First-principles data

hybrid DFT (HSE06) predicts that Ba2PbHfO6 (No. 225) has a cell volume per atom of 15.0 Å³ per atom.

r²SCAN+U predicts that Sc3V2F15 (No. 10) has a formation energy of -3.83 eV/atom.

DFT (r2SCAN) predicts that Y2Co2Zn (No. 71) has a calculated band gap of 0.00 eV.

r²SCAN+rVV10 predicts that TlLaO2Cl2 (P4mm) has a formation energy of -2.11 eV/atom.